First-principles data

trigonal HfVSn2S8 in P3m1, non-spin-polarized
functional: OFR2
remark: doubtful: it includes the strain energy of another functional's geometry
total energy referenced to the ferromagnetically initialised calculation: 252.6 meV per V atom

trigonal W3VS7Te in P3m1, AFM, alternating (0001) planes
functional: r2SCAN+D3(BJ)
remark: doubtful: it includes the strain energy of another functional's geometry
total energy referenced to the ferromagnetically initialised calculation: -0.49 meV per V atom

trigonal NbV2S2Se4 in P3m1, AFM, alternating (11-20) planes
functional: rev-vdW-DF2
remark: doubtful: the cells may differ in a second way, such as a distortion that only some of them made, so their differences needn't come from the stated change
total energy referenced to the ferromagnetically initialised calculation: 3.24 meV per V atom

hexagonal WVS2Te2 in P-6m2, non-spin-polarized
functional: r2SCAN meta-GGA
remark: doubtful: it includes the strain energy of another functional's geometry
total energy referenced to the ferromagnetically initialised calculation: 136.3 meV per V atom